- bixbyite yttrium oxide, aluminum–calcium defect pair (Al(Y)–Ca(Y)), q = -1, point group C1: HSE06 at r²SCAN's lattice mean distance from Al to 4 O neighbours (for the defect's Al) 1.861 Å
- HfSiO4 (I41/amd), Al on Si's site next to Si on Hf's site, charge -2, C1 symmetry: HSE06 at r²SCAN's lattice mean distance from Al to 4 O neighbours (for the defect's Al) 1.734 Å